Task: estimate the r2SCAN-D4/SMD//B3LYP-D4 result for Si–Si scission by NH2O⁻(aq) at SiF2-Si in a Si(100) cluster model (edge site, H-terminated Si10 cage) (associative pathway, 3 additional explicit waters, etchant concentration 1 mol/L) (remark: this method missed its lab check).
Answer: Gibbs free energy of the first intermediate (adduct) relative to the separated reactants at 25 °C -43.8 kJ mol⁻¹, G_rel(TS2) at 25 °C (Si–O bond making, isolated reactants = 0) -12.0 kJ mol⁻¹, free energy of intermediate 2 (an adduct) with respect to the isolated reactants at 25 °C -21.9 kJ mol⁻¹, ΔG(INT3, adduct) vs. separated reactants at 25 °C -46.8 kJ mol⁻¹, Gibbs energy of the fourth intermediate relative to the separated reactants, with the bond broken and a new group on the center, 25 °C -55.6 kJ mol⁻¹ and TS5 Gibbs free energy w.r.t. reactants at infinite separation (H transfer, 25 °C) -60.7 kJ mol⁻¹

Q: What does ωB97M-V/SMD//B3LYP-D4 give for aqueous-phase Si–N bond breaking by H3PO4 in silicon nitride modeled by the SiF3-NH2 cluster (associative pathway, 3 additional explicit waters, etchant concentration 1 mol/L) (remark: this method missed its lab check)?
A: The Gibbs free energy of the first intermediate (adduct) relative to the separated reactants at 25 °C is 15.1 kJ mol⁻¹.

Task: estimate the LC-ωPBE-D3(BJ)/SMD//B3LYP-D4 result for F⁻-induced cleavage of the Si-C bond of SiF3-CH2F in water (cluster model of an as-deposited or plasma-treated low-k film) (associative pathway, 3 additional explicit waters, etchant concentration 1 mol/L) (remark: this method missed its lab check).
Answer: Gibbs free energy of the first intermediate (adduct) relative to the separated reactants at 25 °C -27.6 kJ mol⁻¹, G_rel(TS2) at 25 °C (Si–O bond making, isolated reactants = 0) -6.9 kJ mol⁻¹, free energy of intermediate 2 (an adduct) with respect to the isolated reactants at 25 °C -15.7 kJ mol⁻¹, Gibbs free energy of TS3 relative to separated reactants, Si-C cleavage with H transfer, at 25 °C 92.5 kJ mol⁻¹ and ΔG(separated reactants → product complex) at 25 °C -130.8 kJ mol⁻¹

Q: What does PBE0-D3(BJ)/SMD//B3LYP-D4 give for Ga–P bond cleavage in GaCl2(H2O)-PH2 (a cluster model of GaP) by HCl in aqueous solution (1 M pre-complexed etchant, +3 explicit H2O, new metal-ligand bond forms first) (remark: this method missed its lab check; includes the metal's uptake of water; the metal may hold too few waters)?
A: The relative Gibbs free energy of INT1 vs. separated reactants (bond intact, no new non-water group on the metal, 25 °C) is 1.6 kJ mol⁻¹.